Calculated properties

According to r²SCAN, an Cu atom dissolved interstitially in amorphous Zr2Al2O7 (charge +1, mean over cells' lowest sites) (remark: a learned potential made the glass) has a Bader charge of Cu of 0.72 e and a net spin moment of 0 μB.
At the r2SCAN + a Boltzmann size-effect model level, Heusler Cu2ZrAl ((001) top surface, current in that plane and perpendicular to [110], single crystal with fully diffuse surfaces) (remark: not checked against measurements; its bulk resistivity comes from a calculation that missed its lab check) shows a thin-film resistivity at 295 K (5 nm thick) of 25.8 μΩ cm, a thin-film resistivity at 295 K (10 nm thick) of 21.5 μΩ cm and a thin-film resistivity at 295 K (20 nm thick) of 19.1 μΩ cm.
According to ωB97M-V/SMD//B3LYP-D4 with 12 explicit outer waters, the displacement of H2O from [Y(H2O)8]³⁺ by NH3 to form [Y(NH3)(H2O)7]³⁺ in aqueous solution (remark: this method missed its lab check; the method's mean absolute error on like measurements is 1.8 log units) has a log10 of the binding constant at 25 °C of 2.2 and a standard Gibbs energy of reaction at 25 °C of -12.6 kJ/mol.
At the RPBE level, Ru2/Cu(100) (lowest form found, unreacted with the surface) (remark: the same calculation in r2SCAN+rVV10 missed its lab check) shows a binding energy per atom against isolated adatoms (positive if bound) of 0.69 eV, an energy to detach one atom as an isolated adatom of 1.38 eV, an energy per atom relative to the bulk metal of 2.10 eV and a binding energy per atom against free atoms (positive if bound) of 3.87 eV.
According to LDA + Landauer transport, manganese at a Σ19 [1-10](116) symmetrical tilt grain boundary in body-centered cubic molybdenum (substituting for Mo, 1.63 solute atoms per nm²) (remark: the same calculation in r2SCAN missed its lab check on pure metals' clean boundaries; what a magnetic solute adds depends strongly on the functional; the functionals differ on the solute's moment; may not be converged; its magnetic state is unsure) has a specific resistance of one spin channel alone (spin up) of 1.50 fΩ m² and a specific resistance of one spin channel alone (spin down) of 1.50 fΩ m².
According to r²SCAN, nitrogen substituting for oxygen in amorphous indium gallium zinc oxide (In:Ga:Zn = 5:1:3) (at an O site originally bonded to Ga at 1.79 Å, Zn at 1.88 Å, In at 2.10 Å, Fermi level at the conduction band minimum, against ½N2 and ½O2) (remark: a learned potential made the glass; not checked against measurements, and a related check on crystals missed; a single hole may be bound too weakly; one site in one model) has a formation energy (charge 0) of 4.66 eV.
At the r2SCAN+rVV10 level, Be-doped polar orthorhombic Hf0.5Zr0.5O2 (Pca2₁) with Be on 3.12% of cation sites and charge-compensating vacancies on 1.56% of O sites ((001) film at 0% biaxial strain, one quasi-random Zr16Hf15BeO63 cell) shows a volume per cation site of 33.56 Å³, a mean polar displacement of the anions from their fluorite sites of 0.235 Å and a mean in-plane stress (positive if tensile) of 0.0 GPa.
According to rev-vdW-DF2, the surface reaction AlBr(ads) + H(ads) → Al(ads) + HBr(ads) on Al-terminated Al3Ti(110) (remark: this method puts whole depositions too far uphill) has a reaction energy (each species adsorbed separately) of 1.62 eV.
According to ωB97M-V//ωB97X-D3(BJ), the reactant complex of the gas-phase abstraction Rh(EtCp)(chd) + H → Rh(cyclo[C(CHCH3)CHCHCHCH])(chd) + H2 (doublet; chd: 1,3-cyclohexadiene) (remark: not checked against measurements) has an enthalpy at 298 K relative to the separated reactants of -116.6 kJ/mol.
At the r2SCAN+rVV10//rev-vdW-DF2 level, the reaction chd* → cyclo[CH2CHCHCHCHCH]* + H* on Si-terminated C49-TiSi2(021) (axes a < c < b) (chd: 1,3-cyclohexadiene) (remark: the same calculation in rev-vdW-DF2 missed its lab check) shows an activation barrier from the adsorbed reactant of 1.06 eV and an energy of the transition state relative to the gas-phase reactant of -0.52 eV.
According to HSE06-D3(BJ)//r2SCAN+rVV10, the etch step (*Si)(*SiH)SiF2 + H2O2(g) → (*Si)SiF2(OH) + *SiH(OH) (H2O2 breaking the Si-Si chain bond; once the site has reacted with 1 HF) on Si(110), with one H on each top Si atom (1.25 nm² cell) (remark: its k-points omit Γ, so the gap may be too wide) has a theoretical gap of the thin slab with its surface states (before the step) of 2.49 eV, a highest occupied level of the slab (before the step, relative to vacuum) of -5.75 eV, a lowest unoccupied level of the slab (before the step, relative to vacuum) of -3.26 eV, a theoretical gap of the thin slab with its surface states (after the step, with any gaseous product gone) of 2.47 eV, a highest occupied level of the slab (after the step, with any gaseous product gone, relative to vacuum) of -5.56 eV and a lowest unoccupied level of the slab (after the step, with any gaseous product gone, relative to vacuum) of -3.09 eV.
At the HSE06 on r2SCAN geometries level, an O vacancy (charge +1; the missing O was bonded to 4 In; nearest metals In at 2.2 Å, In at 2.3 Å, In at 2.3 Å, Ga at 3.3 Å and Ga at 3.6 Å) in amorphous indium gallium oxide with an atomic In:Ga ratio of 1:2 (remark: not checked against measurements; a learned potential made the glass; it may ionize in a larger cell; this form is never the stable one in HSE06) shows a standard deviation of the whole ESR pattern from In, Ga and H hyperfine splittings of 310.9 mT, a standard deviation of the whole ESR pattern from In, Ga and H hyperfine splittings (without the nucleus that adds most) of 137.3 mT and a participation ratio of the spin (as a share of a cell of about 180 atoms) of 0.058.
According to ωB97M-V/SMD//B3LYP-D4 with no outer waters and a literature proton hydration energy, the aqueous equilibrium HCl ⇌ Cl⁻ + H⁺ (remark: this method missed its lab check; the method's mean absolute error on like measurements is 3.0 log units) has a pKa at 25 °C of -2.0 and a standard Gibbs energy of reaction at 25 °C of -11.2 kJ/mol.
At the PBE0-D4//rev-vdW-DF2 level, solid Sn(C9H15N2Si)Cl3 (C9H15N2Si has SMILES Cc1cccc([N-][Si](C)(C)C)n1) (molecular crystal, space group P-1, 4 formula units per primitive cell) (remark: the same calculation in rev-vdW-DF2 missed its lab check on differences between like compounds) shows a static sublimation energy (no vibrations) of 112.9 kJ/mol, a sublimation enthalpy at 298 K (estimated as the static energy minus 2RT) of 107.9 kJ/mol and a D4 dispersion part of the static sublimation energy of 118.5 kJ/mol.
At the transition-state theory on r2SCAN+rVV10 level, the reaction O-H* + HfCp(NMe2)3 → O-Hf(C5H5)(NMe2)2* + HNMe2 (HfCp(NMe2)3 = (cyclopentadienyl)tris(dimethylamido)hafnium) on hydroxylated monoclinic ZrO2(-111) with 4.5 bridging OH nm⁻² (1.33 nm² cell, gas at 10 Pa) (remark: this method missed its lab check on sticking probabilities; a lower, reacted state exists) shows a log10 of the reverse rate constant in s⁻¹ (250 °C) of -12.5 and a log10 of the reaction probability per collision (250 °C) of 0.0.
At the ωB97M-V//r2SCAN+rVV10 level, the reaction [CHO2]* + Ru(tmm)(CO)3 → [CHO2]Ru(tmm)(CO)2* + CO (Ru(tmm)(CO)3 = tricarbonyl(trimethylenemethane)ruthenium) at a full inhibitor layer of HCOOH (bound by HCOOH + OH* → CHO2* + H2O; 4.1 per nm²), less one molecule per cell, on OH-terminated amorphous SiO2 (4.1 OH nm⁻²) (1.45 nm² cell) (remark: not checked against measurements; one patch of a glass that a learned potential made; the slab has a lower form) shows a reaction energy (from the separated reactants to the adsorbed products) of 0.42 eV and a reaction energy (from the separated reactants to the separated products) of 0.56 eV.